Q: What does PET-MAD-S 1.6 (machine-learned potential) give for a sheet of Hf2Te3S3 (Pm) (1 layer) (remark: doubtful: it includes the strain energy of another functional's geometry)?
A: The E_f is -0.97 eV/atom.